DFT results

Compound & Symmetry & Case & Functional & Remark & Result & lab value \\
\hline
rhombohedral ordered InP0.5As0.5 & R3m, #160 & neutral vacancy on the In sublattice (next to 1 As and 3 P), 28-atom host supercell & hybrid DFT (HSE06) & - & calculated widest DOS gap near the Fermi level E_F 0.395 eV; calculated HOMO-LUMO energy gap ΔE_HL 0.110 eV; maximum local spin moment 0.187 μB & - \\
(001)-oriented fcc Ag surface & - & 6.2 Å thin film & DFT (LDA) & - & work function φ 4.7 eV & work function = 4.64 eV (fcc, single crystal, (001) face) \\
trigonal ordered InSe0.5S0.5 & P-3m1, #164 & sheet, layer count 4 & HSE06@PBE & - & calculated minimum direct band gap 1.495 eV & - \\
(110)-oriented zincblende AlN surface & - & 4.6 Å thin film & DFT-PBEsol & - & electron affinity χ 3.6 eV & AlN (P63mc): electron affinity = 1.9 eV \\
AlAs & - & (110) film, about 14 Å thick, with Sb for the outermost As & hybrid DFT (HSE06) & - & electron affinity χ 4.2 eV & - \\
hexagonal C1 Sn1 & P6_3mc, #186 & ε_biaxial = +0.8%, strain plane (0001) & DFT-PBE & - & calculated widest DOS gap near the Fermi level E_F 0.842 eV; calculated HOMO-LUMO energy gap ΔE_HL 0.842 eV & - \\
monoclinic Mo1 P4 Ta2 W1 & Cm, #8 & As at the P position (next to 2 Mo and 4 Ta), dopant: As, 8.33% & DFT-PBE & - & DOS within ~0.4 eV of E_F 0.411 states/eV per atom & - \\
(001)-oriented tetragonal In2 O6 W1 surface & P4_2/mnm, #136 & 9.6 Å thin film & WC & - & electron affinity χ 3.5 eV & - \\
rhombohedral C7 Si6 Sn1 & R3m, #160 & B at the C position (site 4 of 7), dopant: B, 14.3% & GFN1-xTB (tight binding) & - & calculated HOMO-LUMO energy gap ΔE_HL 0.000 eV & - \\
orthorhombic Al2 As2 Ga1 P1 & Imm2, #44 & - & DFT-PBEsol & - & V/N 22 Å3/atom & - \\
Ag3PO4 & P-43n & neutral H interstitial, 32-atom cell, from the pure elements & DFT-PBEsol & - & formation enthalpy 0.6 eV & - \\
(100)-oriented tetragonal ordered Si0.5Ge0.5C surface & P-4m2, #115 & 11.0-Å-thick slab passivated with hydrogen & DFT (r2SCAN) & - & slab thickness between the outermost non-H nuclei 9.556 Å; d_min (non-H atoms only) 1.871 Å & - \\
hexagonal Nb1 S1 Se1 & P6_3mc, #186 & sheet, layer count 2 & PBE+rVV10L & - & total density of states (TDOS) at E_F 0.980 states/eV per atom & - \\
(100)-oriented orthorhombic Ag2 Pd1 Sn1 surface & Pmmn, #59 & 9.4 Å thin film & DFT (r2SCAN) & - & calculated VBM–CBM gap 0.0 eV & - \\
(11-20)-oriented rhombohedral Li2 Nb1 O6 Ta1 surface & R-3, #148 & 10.4 Å thin film & DFT-PBE & doubtful: the cells may differ in a second way, such as a distortion that only some of them made, so their differences needn't come from the stated change & IP 6.8 eV & - \\
tetragonal Ba2 Fe1 Mn1 O6 & P4/mmm, #123 & - & DFT-PBEsol & - & DOS within ~0.4 eV of E_F 0.348 states/eV per atom; spin polarisation near the Fermi level 38.14 %; isotropic shear modulus μ (Hill approximation) 102.0 GPa; Hill Young's modulus E_H 252.1 GPa; C11 263.1 GPa; C12 105.5 GPa & - \\
FeCoPd2 & Pmmm & - & DFT (LDA) & - & DOS within ~0.2 eV of E_F 1.128 states/eV per atom; Fermi velocity averaged over the Fermi surface 2.510 10⁵ m/s; spin polarisation near the Fermi level -72.43 %; maximum local spin moment 2.917 μB & - \\
tetragonal Ga2 Na1 Te4 Tl1 & I422, #97 & - & WC & - & electron effective mass 0.17 m_0 & - \\
Ti2CSn MAX phase & - & - & DFT (LDA) & - & DOS within ~0.4 eV of E_F 0.469 states/eV per atom & - \\
orthorhombic Ta1 W1 & Cmmm, #65 & - & DFT (r2SCAN) & - & V/N 17 Å3/atom & - \\
LaNiZn & P-62m & (10-10) surface, 18.5 Å film & PW91 & - & work function φ 2.7 eV & - \\
TiMoS3Se & P3m1 & - & GFN1-xTB (tight binding) & doubtful: it relaxed to a cell whose proportions differ from the given one's by over 8% & DOS within ~0.4 eV of E_F 0.401 states/eV per atom & - \\
TaNbO5 & P21/m & (010) surface, 3.8 Å film & DFT-PBE & - & IP 6.7 eV & - \\
(010)-oriented orthorhombic ordered W0.5Mo0.5 surface & Cmmm, #65 & 9.0 Å thin film & DFT-PBE & - & DOS within ~0.2 eV of E_F 0.797 states/eV per atom & - \\